Calculated properties

* NO₅Ta₂Y(101̄) surface [Pc]: r²SCAN surface energy 1.47 J/m2
* Al₄Pd₃Pt(100) surface [I4/mmm]: r²SCAN surface energy 1.28 J/m2
* KNaLi2Mg2Si2S8 [Pca21], (100) surface: r²SCAN+rVV10 (remark: perhaps lowered by a distortion) surface energy 0.53 J/m2
* Cs₂O₄Rb₂Ti(101) surface [P1̄]: r²SCAN surface energy 0.22 J/m2
* C₃Fe₂U₂(311̄) surface [C2/m]: r²SCAN surface energy 1.40 J/m2
* LaCuZnP2 [P3m1], (01-11) surface: r²SCAN surface energy 0.59 J/m2
* Al₃CrS₆(112̄6) surface [R3]: r²SCAN surface energy 0.50 J/m2
* HgLuTl₅Zr(100) surface [P4/mmm]: r²SCAN surface energy 0.60 J/m2
* O₅SiV₂(011) surface [Fddd]: r²SCAN surface energy 1.55 J/m2
* carbon dioxide phase I(211) surface: r²SCAN+rVV10 surface energy 0.15 J/m2
* La5Pb2Ge2 [Cmce], (010) surface: r²SCAN surface energy 0.80 J/m2
* Zr2O [Pnnm], (001) surface: r²SCAN surface energy 1.83 J/m2
* C₄N₃Ti₂V₅(011̄2) surface [R3̄m]: r²SCAN surface energy 2.40 J/m2
* BrF₄LiMoO(11̄1) surface [P1]: r²SCAN+rVV10 surface energy 0.24 J/m2
* Hf₂O₆Th(101̄) surface [C2/m]: r²SCAN surface energy 0.96 J/m2
* CHf₃N(0001) surface [R3m]: GGA-PBEsol surface energy 2.18 J/m2